DFT results

Calculations on a sheet of TaSnS2Se2 (space group Pm) (2 layers) with DFT-LDA yield a calculated bandgap energy of 0.0 eV.